Calculated properties

We ran DFT-PBEsol on Pt4I3Br9 (space group P1) and found that its CBM effective mass is 0.45 m_e. We ran DFT-PBEsol on Li6AsPS2Se6 (space group Cm) and found that its CBM effective mass is 1.08 m_e. We ran DFT (r2SCAN) on Rb5K3Th2Se8 (space group P1) and found that its CBM effective mass is 0.53 m_e. When monoclinic In3GaSb3As (space group Pm, #6) is calculated with HISS+SOC, the CBM effective mass is 0.05 m_e. We ran SCAN+rVV10 on rhombohedral BeZn3TeS3 (space group R3m, #160) and found that its CBM effective mass is 0.27 m_e. We ran revTPSS on BaCaPdO3 (space group C2/c) (remark: doubtful: the gap is so narrow that the bands may be inverted) and found that its CBM effective mass is 0.44 m_e. We ran r2SCAN+rVV10 on CoSb2O3Br2 (space group P-1) (remark: not the ground state; doubtful) and found that its CBM effective mass is 4.21 m_e. We ran DFT-PBEsol on orthorhombic Ca2CdAsSb (space group Cmc2_1, #36) and found that its CBM effective mass is 0.12 m_e. We ran TM on tetragonal MgAl2S4 (space group I-42m, #121) (remark: doubtful) and found that its CBM effective mass is 0.43 m_e. We ran GAM on monoclinic AgInS2O8 (space group C2/m, #12) and found that its CBM effective mass is 0.51 m_e. We ran DFT-PBEsol on monoclinic H6InGaN2F6 (space group Cm, #8) and found that its CBM effective mass is 0.55 m_e. We ran DFT (r2SCAN) on tetragonal Hf4Pt4AlInSb2 (space group I-4, #82) and found that its CBM effective mass is 0.75 m_e.